A (11-20) slab of rhombohedral Co<sub>4</sub>NiCu<sub>2</sub> [R-3m, rhombohedral] (4.9 Å film) was studied in r²SCAN, where its DOS near E<sub>F</sub> (about ±0.2 eV) equals 0.764 states/eV per atom, its spin polarization near E<sub>F</sub> equals -55.33 % and its maximum site-projected spin moment equals 2.011 μ_B.
Within r²SCAN, orthorhombic Ta<sub>3</sub>Al [Cmcm, orthorhombic] is found to have a DOS near E<sub>F</sub> (about ±0.2 eV) of 0.440 states/eV per atom.
A (100) slab of tetragonal MnFe<sub>2</sub>Ni [I4/mmm, tetragonal] (5.2 Å film) was studied in BEEF-vdW, where its DOS near E<sub>F</sub> (about ±0.2 eV) equals 1.277 states/eV per atom, its spin polarization near E<sub>F</sub> equals -30.03 % and its maximum site-projected spin moment equals 3.532 μ_B.
Within r²SCAN, a (001) thin film of Co<sub>2</sub>Ni (about 10 Å thick ({100} on the underlying cubic axes), with Rh for the outermost Co) (remark: doubtful) is found to have a DOS near E<sub>F</sub> (about ±0.2 eV) of 0.902 states/eV per atom and a spin polarization near E<sub>F</sub> of -73.24 %.
Within r²SCAN+SOC, tetragonal HfZrTa<sub>2</sub>Si<sub>2</sub> [I4mm, tetragonal] is found to have a DOS near E<sub>F</sub> (about ±0.2 eV) of 0.445 states/eV per atom.
CrPt5 [Cmmm] was studied in MS-PBEl, where its DOS near E<sub>F</sub> (about ±0.2 eV) equals 1.213 states/eV per atom, its spin polarization near E<sub>F</sub> equals 32.59 % and its maximum site-projected spin moment equals 2.858 μ_B.
Within HSE12+SOC, tetragonal MgScHfFe [P4mm, tetragonal] is found to have a DOS near E<sub>F</sub> (about ±0.2 eV) of 0.495 states/eV per atom and an average v<sub>F</sub> of 4.753 10⁵ m/s.
Within GGA-PBEsol, a (11-20) slab of trigonal BaSbAs [P3m1, trigonal] (12.0 Å film) is found to have a DOS near E<sub>F</sub> (about ±0.2 eV) of 0.392 states/eV per atom.
Within r²SCAN+rVV10, a (101) slab of tetragonal NiAuIn<sub>4</sub> [P4/mmm, tetragonal] (7.3 Å film) is found to have a DOS near E<sub>F</sub> (about ±0.2 eV) of 0.487 states/eV per atom.
monoclinic InAuAs<sub>2</sub> [C2/m, monoclinic] was studied in optB86b-vdW, where its DOS near E<sub>F</sub> (about ±0.2 eV) equals 0.240 states/eV per atom and its average v<sub>F</sub> equals 8.864 10⁵ m/s.
A (100) film of BaMgAu2Zn (about 9 Å thick, with Cd for the outermost Au) was studied in MVS, where its DOS near E<sub>F</sub> (about ±0.2 eV) equals 0.604 states/eV per atom.
Within DFT-LDA, rhombohedral TaMo<sub>6</sub> [R-3m, rhombohedral] is found to have a DOS near E<sub>F</sub> (about ±0.2 eV) of 0.516 states/eV per atom.
A (001) slab of tetragonal VW<sub>2</sub> [I4/mmm, tetragonal] (13.9 Å film) was studied in GGA-PBEsol, where its DOS near E<sub>F</sub> (about ±0.2 eV) equals 1.083 states/eV per atom.
A (110) slab of tetragonal GdPtSi [I4<sub>1</sub>md, tetragonal] (11.6 Å film) was studied in HSE, where its DOS near E<sub>F</sub> (about ±0.2 eV) equals 0.410 states/eV per atom, its spin polarization near E<sub>F</sub> equals 9.39 % and its maximum site-projected spin moment equals 7.133 μ_B.
Within GGA-PBEsol, a (010) film of VHf3NbC5 (about 9 Å thick (on the ordered crystal's own axes), with Ta for the outermost Nb) is found to have a DOS near E<sub>F</sub> (about ±0.2 eV) of 0.227 states/eV per atom.
monoclinic TiTa<sub>2</sub>W<sub>2</sub>Mo<sub>4</sub> [C2/m, monoclinic] was studied in r²SCAN+SOC, where its DOS near E<sub>F</sub> (about ±0.2 eV) equals 0.547 states/eV per atom.
Within r²SCAN, the (010) surface of AgCuNiSn [P21/m] (6.5 Å film) (remark: doubtful) is found to have a DOS near E<sub>F</sub> (about ±0.2 eV) of 0.446 states/eV per atom.
A (001) thin film of MgScPt (about 8 Å thick (on the ordered crystal's own axes)) was studied in GGA-PBEsol, where its DOS near E<sub>F</sub> (about ±0.2 eV) equals 0.697 states/eV per atom.
Within HSE, a (11-20) slab of rhombohedral Sc<sub>3</sub>HfPd<sub>4</sub> [R-3m, rhombohedral] (9.3 Å film) is found to have a DOS near E<sub>F</sub> (about ±0.2 eV) of 0.517 states/eV per atom.
A (100) slab of monoclinic RbO<sub>8</sub> [C2/m, monoclinic] (14.0 Å film) was studied in r²SCAN, where its DOS near E<sub>F</sub> (about ±0.2 eV) equals 0.379 states/eV per atom.
Within r²SCAN, the (110) surface of Au3Ag2In2 [C2/m] (7.6 Å film) is found to have a DOS near E<sub>F</sub> (about ±0.2 eV) of 0.297 states/eV per atom.
Within PBEsol+SOC, tetragonal Hf<sub>4</sub>MnFe<sub>3</sub> [P4/mmm, tetragonal] is found to have a DOS near E<sub>F</sub> (about ±0.2 eV) of 0.629 states/eV per atom and a maximum site-projected spin moment of 0.002 μ_B.
monoclinic ScPdIn<sub>2</sub> [C2/m, monoclinic] was studied in r²SCAN, where its DOS near E<sub>F</sub> (about ±0.2 eV) equals 0.583 states/eV per atom.
Within HSE, a (101) slab of tetragonal Y<sub>5</sub>AuCu<sub>4</sub> [P4/mmm, tetragonal] (10.2 Å film) is found to have a DOS near E<sub>F</sub> (about ±0.2 eV) of 0.468 states/eV per atom.
Within r²SCAN+D3(BJ), tetragonal La<sub>4</sub>In<sub>2</sub>O [I4/mmm, tetragonal] is found to have a DOS near E<sub>F</sub> (about ±0.2 eV) of 0.601 states/eV per atom.
Within optPBE-vdW, a (100) slab of monoclinic RuCo<sub>2</sub>Ni<sub>2</sub> [C2/m, monoclinic] (7.2 Å film) is found to have a DOS near E<sub>F</sub> (about ±0.2 eV) of 1.664 states/eV per atom, a spin polarization near E<sub>F</sub> of -36.18 % and a maximum site-projected spin moment of 1.528 μ_B.
A (100) film of ZrVSb (about 8 Å thick (on the ordered crystal's own axes)) was studied in vdW-DF-C09, where its DOS near E<sub>F</sub> (about ±0.2 eV) equals 0.728 states/eV per atom.
Within GGA-PBEsol, a (111) slab of cubic Co<sub>8</sub>N [Fm-3m, cubic] (16.4 Å film) is found to have a DOS near E<sub>F</sub> (about ±0.2 eV) of 1.052 states/eV per atom, a spin polarization near E<sub>F</sub> of -49.01 % and a maximum site-projected spin moment of 1.970 μ_B.
A (101) slab of tetragonal La<sub>2</sub>PdGa<sub>10</sub> [I4/mmm, tetragonal] (4.3 Å film) was studied in GGA-PBEsol, where its DOS near E<sub>F</sub> (about ±0.2 eV) equals 0.450 states/eV per atom.
CaIrPtSi2 [P4/nmm] was studied in MVS, where its DOS near E<sub>F</sub> (about ±0.2 eV) equals 0.358 states/eV per atom.
A (110) slab of cubic V<sub>3</sub>Ir [Fm-3m, cubic] (8.4 Å film) was studied in GGA-PBEsol, where its DOS near E<sub>F</sub> (about ±0.2 eV) equals 0.892 states/eV per atom.
tetragonal Sr<sub>2</sub>Pt<sub>4</sub>Si<sub>3</sub> [I-4m2, tetragonal] was studied in WC, where its DOS near E<sub>F</sub> (about ±0.2 eV) equals 0.607 states/eV per atom.